{"compound": "Pt4SeS7", "space_group": "P3m1", "method": "LDA", "remark": "doubtful: it includes the strain energy of another functional's geometry", "formation energy [eV/atom]": -0.53}
{"compound": "Ga2In3P2As3", "space_group": "Imm2", "method": "PBEsol", "formation energy [eV/atom]": -0.23}